Simulation summary

compound	space group	case	functional	remark	result
Al	Fm-3m, cubic	isolated [111] wire in vacuum, 0.75 nm in diameter,, 19 atoms per repeat, 300 K, current along the wire	PBEsol on rescaled r2SCAN geometries	not checked against measurements	ballistic electrical conductance for a chemical potential shift of -0.2 eV 2.05 G₀; ballistic electrical conductance for a chemical potential shift of -0.1 eV 3.10 G₀; ballistic electrical conductance for a chemical potential shift of +0.1 eV 5.10 G₀; ballistic electrical conductance for a chemical potential shift of +0.2 eV 3.87 G₀
gas-phase abstraction Ir(acac)(CO)2 + Cl → Ir(CH3C(O)CHC(CH2)O)(CO)2 + HCl	-	acac: acetylacetonate	r2SCAN-D4//ωB97X-D3(BJ)	the same calculation in ωB97M-V missed its lab check on transition metals' reaction enthalpies	Δ_rH(298 K) -57.5 kJ mol⁻¹
ZnInGaO4	R3m, rhombohedral	tungsten at the zinc position (W_Zn), ordered model, charge +4, no free-carrier scattering, 1e20 defects/cm³	HSE06 (partly with r2SCAN force constants) + T-matrix and Boltzmann transport	the same calculation in r2SCAN missed its lab check on dopants that give free carriers; the defect's scattering is probably a little low; the real, disordered material conducts heat much less well	mean defect-induced phonon scattering rate at 0.5 THz 0.12 ns⁻¹; mean defect-induced phonon scattering rate at 1 THz 2.1 ns⁻¹; mean defect-induced phonon scattering rate at 1.5 THz 14 ns⁻¹; mean defect-induced phonon scattering rate at 2 THz 93 ns⁻¹; mean defect-induced phonon scattering rate at 3 THz 130 ns⁻¹; mean defect-induced phonon scattering rate at 4 THz 180 ns⁻¹
the reaction NH2* + O* → NH* + OH* on Al-terminated RuAl(100)	-	-	harmonic transition-state theory on r2SCAN+rVV10//rev-vdW-DF2	the same calculation in rev-vdW-DF2 missed its lab check on barriers; a lower minimum lies just before the saddle	log10 of the forward reaction rate per site in s⁻¹ at unit coverages and 200 °C 7.7; log10 of the forward reaction rate per site in s⁻¹ at unit coverages and 300 °C 8.7; log10 of the forward reaction rate per site in s⁻¹ at unit coverages and 400 °C 9.4
reaction AlH3(N(CH3)3)* → AlH3* + N(CH3)3* on Al-terminated θ-CuAl2(001) precovered with 2.2 acac per nm²	-	1.83 nm² cell, acac: acetylacetonate	rev-vdW-DF2	this method missed its lab check on clean surfaces' barriers; the layer has a lower arrangement that the search missed; the surface itself rearranges; the layer rearranges into a higher form than its reference, and a lower one may exist; only an estimate, as no saddle converged; the clean surface's cell may differ in width	difference in gas-referenced transition-state energy between the covered and clean surfaces (covered − clean) 0.58 eV
alpha-quartz SiO2	P3_221, trigonal	arsenic-oxygen pair (As_Si–O_i), charge +1, C1 symmetry	RPBE at r2SCAN's lattice	-	d(O–O) at the defect 1.489 Å
Mo	Im-3m, cubic	in shear on (001) along [100], other stresses relaxed	r2SCAN meta-GGA	-	shear force per unit deformed area at 1.4% shear strain 1.41 GPa; shear force per unit deformed area at 3.5% shear strain 3.66 GPa; shear force per unit deformed area at 7% shear strain 7.42 GPa; shear force per unit deformed area at 10.5% shear strain 11.0 GPa; shear force per unit deformed area at 14% shear strain 14.7 GPa; shear force per unit deformed area at 17.5% shear strain 17.8 GPa
wurtzite GaN	P63mc	F on N's site next to a vacancy of Ga, charge +1, spin 1, about Cs symmetry, nucleus: Ga with 4 N at 1.88 to 1.99 Å, 3.29 Å from the atom with the most spin, mean of 2 alike	HSE06 hybrid DFT	the ground state is unsure; the isotropic part lacks core polarization	smallest-magnitude principal value of the ⁶⁹Ga hyperfine tensor -9.52 MHz; ⁶⁹Ga principal hyperfine coupling constant (second largest in magnitude) -10.1 MHz; principal value of A(⁶⁹Ga) with the greatest magnitude -10.5 MHz
gas-phase reaction GeMe3(NHMe) → GeMe3 + NHMe	-	-	PBE0-D3(BJ)	not checked against measurements	BDE at 298 K 326.0 kJ mol⁻¹; reaction entropy at a temperature of 298 K and a pressure of 1 bar 170 J/(mol K)
the gas-phase dissociation BCl3(thf)⁻ (rearranged) → BCl2(thf) + Cl⁻	-	thf: tetrahydrofuran	ωB97M-V//ωB97X-D3(BJ)	not checked against measurements	dissociation energy at 0 K 3.09 eV
GaAs	F-43m	As on Ga's site at the extrinsic stacking fault on (111), charge 0	r2SCAN (VASP)	-	relaxation volume far from the fault 11.1 Å³
tetragonal (P42/nmc) Hf0.5Zr0.5O2 with Te on 12.5% of the cation sites	-	stress-free, one quasi-random Hf14Zr14Te4O64 cell	GGA-PBEsol	the same calculation in r2SCAN+rVV10 missed its lab check; the tetragonal cell is distorted, and is tetragonal only on average; the cell is held, and may deform if free; functionals disagree widely	mean strain-clamped static permittivity, electronic plus ionic 45.2; smallest principal component of the clamped static dielectric tensor 28.1; middle eigenvalue of the static dielectric tensor at fixed strain 43.0; highest principal static k value at fixed strain 64.6
c-Si	-	arsenic-fluorine pair (As_Si–F_i), charge +1, spin 1/2, about Cs symmetry, nucleus: Si with 4 Si at 2.34 to 2.35 Å, 5.59 Å from the atom with the most spin	PBEsol on HSE06 geometries	this charge is never the stable one; probably depends on the cell's size; the isotropic part lacks core polarization	²⁹Si isotropic hyperfine coupling constant -19.1 MHz; anisotropic part b of the silicon-29 hyperfine interaction (where A∥ = a + 2b) -0.93 MHz
gas-phase dissociative electron attachment e⁻ + SiCl2(OEt) → SiCl(OEt) + Cl⁻	-	-	ωB97M-V//ωB97X-D3(BJ)	not checked against measurements	thermodynamic energy threshold E_thr at 0 K -1.03 eV
Ti(OiPr)4 adsorbed on bare C54-TiSi2(001)	-	coverage 0.64 per nm², intact	r2SCAN+rVV10	the thin slab distorts; the surface is metastable, as it has a lower form	substrate deformation energy E_def,sub 0.49 eV; E_def(adsorbate) 3.31 eV; interaction energy of adsorbate and substrate frozen in their adsorbed geometries -7.66 eV; ΔE_c,nl on adsorption (nonlocal dispersion term) -1.20 eV
a-InGaZnO (In:Ga:Zn = 1:1:2)	-	O atom (bonded to 1 Ga and 2 Zn; 2.88 Å from the defect) at an O vacancy holding one H (charge +1; as H on metal; the missing O was bonded to 1 In, 1 Ga and 2 Zn; nearest metals Zn at 1.9 Å, Ga at 1.9 Å, In at 2.2 Å, Zn at 2.4 Å and In at 3.4 Å)	LAK on r2SCAN geometries	such values missed their lab check; a learned potential made the glass	¹⁷O quadrupole coupling C_Q (eQV_zz/h) 4.38 MHz
reaction Ir(hfac)* + O* → Ir* + CF3C(O)2CHC(CF3)O* on Ir(111)	-	hfac: hexafluoroacetylacetonate	harmonic transition-state theory on r2SCAN+rVV10//rev-vdW-DF2	the same calculation in rev-vdW-DF2 missed its lab check on barriers; the saddle is only one stage's, and another may be higher; DFT didn't follow the whole path	log10 of the forward reaction rate per site in s⁻¹ at unit coverages and 200 °C -10.0; log10 of the forward reaction rate per site in s⁻¹ at unit coverages and 300 °C -6.4; log10 of the forward reaction rate per site in s⁻¹ at unit coverages and 400 °C -3.8; base-10 logarithm of the per-site reverse rate constant in s⁻¹ at 300 °C and unit coverages -1.2
4H-SiC	P63mc	interstitial B, 4H polytype, charge 0, spin 1/2, about Cs symmetry, nucleus: B with 1 C at 1.39 Å and 2 Si at 1.87 to 1.90 Å, part of the defect, 1.39 Å from the atom with the most spin	r2SCAN on HSE06 geometries	this charge is never the stable one	boron-11 quadrupole coupling constant (QCC) 5.46 MHz; integrated spin magnetization in the atom's Voronoi volume 0.064 electrons
5-layer stack of BN in Ab Bc Ca Bc Ab stacking	-	sites lettered from the bottom, anions in capitals	DFT-LDA	not checked against measurements; the LDA lacks long-range dispersion	interlayer E_bind (per interface) 10.28 meV Å⁻²
the reaction CH2CHCHC* → CHCHCHC* + H* on Ru(0001)	-	-	rev-vdW-DF2	-	C-H bond length in the transition state (breaking bond) 1.50 Å; transition-state imaginary-mode wavenumber with immobile slab atoms, sign dropped 787 cm⁻¹; total net Bader charge of the adsorbed species in the TS geometry -0.83 e; zero-point energy contribution to the forward activation barrier -0.15 eV
antiparallel bilayer of GaSe-type AlS on H-MoTe2 sliding from AbA BaaB to AbA CbbC stacking	-	sites lettered from the bottom, anions in capitals, strained to a common lattice	HSE06-D3(BJ) on r2SCAN+rVV10 geometries	not checked against measurements	change in the electrostatic potential step (top vacuum minus bottom vacuum) 38.8 mV; switchable 2D polarisation (half the magnitude of the change in vertical dipole per unit area) 0.172 pC/m
wurtzite AlN	P6_3mc, hexagonal	nitrogen-on-aluminum antisite defect (N_Al), charge -1, spin 1/2, about Cs symmetry, nucleus: Al with 4 N at 1.87 to 2.06 Å, 3.12 Å from the atom with the most spin, mean of 2 alike	r2SCAN on HSE06 geometries	-	²⁷Al quadrupolar coupling constant 7.68 MHz; integrated spin magnetization in the atom's Voronoi volume 0.014 electrons
gas-phase dissociative electron attachment e⁻ + SiMe2(OMe) → SiMe(OMe) + CH3⁻	-	-	CCSD(T)//ωB97X-D3(BJ)	not checked against measurements	thermodynamic energy threshold E_thr at 0 K 2.10 eV
amorphous Al2O3 with 7.2 OH per nm²	-	dicarbonyl(methylcyclopentadienyl)(nitrosyl)molybdenum adsorbed on a full inhibitor layer of (dimethylamino)trimethylsilane (bound by SiMe3(NMe2) + H* → SiC3H9* + C2H7N; 2.7 per nm²), 1.11 nm² cell, gas at 10 Pa	transition-state theory on optB88-vdW//r2SCAN+rVV10	not checked against measurements; one patch of a glass that a learned potential made; the slab has a lower form; with estimated vibrations	log10 of the equilibrium fractional coverage by the intact molecule at 250 °C, ignoring reactions -5.8
gas-phase reaction SbEt3 + H2O → SbEt2(OH) + C2H6	-	-	PBE0-D3(BJ)	-	absolute value of the TS imaginary frequency 1453 cm⁻¹; breaking O-H bond length in the transition state 1.267 Å; breaking Sb-C bond length in the transition state 2.604 Å; length of the incipient C-H bond at the first-order saddle point 1.353 Å; length of the incipient Sb-O bond at the first-order saddle point 2.306 Å
tetragonal BaTiO3(001) film (space group P4mm) between two short-circuited RuO2-terminated SrRuO3(001) electrodes	-	17 cation planes thick, ending in BaO, cubic perovskite SrRuO3 strained to fit the film, abrupt single-domain model, with Sr in place of all the outermost cations at its top interface	PBEsol with a finer k-mesh on r2SCAN+rVV10 geometries	not checked against measurements	excess energy of the P↑ state over the P↓ state -0.02 J/m^2
beta-Ga2O3	C2/m	Si on O's site, on the 4i site with 3 Ga neighbours at a mean 1.87 Å	DD-RSH-CAM	a lower state may be missing; a further charge may be stable	max. stable charge state q 4 e; minimum stable charge state 0.00 e
aqueous-phase oxidation of GeH2(OH)-SnH3 (a cluster representing GeSn) at the Ge-Sn bond by the HO2⁻ ion	-	3 further explicit waters, etchant at 1 mol/L, one-step oxidation	LC-ωPBE-D3(BJ)/SMD//B3LYP-D4	this method missed its lab check; the change with temperature is unreliable	log10 of the per-bond transition state theory rate in s⁻¹ at 80 °C in 1 M etchant -2.2
gaseous Sb(SiH3)⁻	-	doublet, anion of: (silyl)antimony	ωB97X-D3(BJ)	-	Hirshfeld atomic charge of Sb -0.64 e; net Hirshfeld charge of the SiH3 fragment -0.36 e; Hirshfeld ρ_s(Sb) 0.89; silyl Hirshfeld spin population 0.11
12.5 cat.% Y-doped tetragonal (P42/nmc) HfO2 with charge-compensating vacancies on 3.12% of the oxygen sites and the dopants filling consecutive cation planes perpendicular to the c axis of the polar phase	-	stress-free, Hf28Y4O62 cell	r2SCAN+rVV10	the tetragonal cell is distorted, and is tetragonal only on average	volume/cation 33.50 Å³
interstitial-type H defect near the boundary of non-crystalline ZrO2 on non-crystalline SiO2	-	4.6 Å into the amorphous ZrO2 from interface 1, bonded to 1 O at charge +1, bonded to 3 Zr at charge -1	HSE06 hybrid DFT	one site in one model; its depth differs with its charge; this method missed its lab check; includes rebonding	mass-weighted displacement ΔQ between charge states +1 and -1 7.1 amu^½ Å
amorphous gallium zinc oxide with an atomic Ga:Zn ratio of 5:1	-	O atom (bonded to 3 Ga; 3.62 Å from the defect) at interstitial H (charge -1; as H on metal; nearest metals Ga at 1.6 Å, Ga at 2.5 Å, Ga at 2.8 Å, Ga at 3.0 Å and Ga at 3.3 Å)	r2SCAN meta-GGA	such values missed their lab check; a learned potential made the glass; usually not the lowest form at this charge	¹⁷O quadrupole coupling C_Q (eQV_zz/h) 4.61 MHz; quadrupolar asymmetry parameter η_Q 0.76